Simulation summary

## pristine copper (111) substrate, C atom (bonded to H and 2 C) of intact adsorbed 2,2,6,6-tetramethyl-3,5-heptanedione (enol), surface coverage 0.67 nm⁻²
PBEsol ΔSCF on r2SCAN+rVV10 geometries results
remark: not checked against measurements
core-level C 1s binding-energy shift (relative to C bonded to H and 2 C in gaseous Hthd, after adding the adsorbate-free surface's work function): -0.62 eV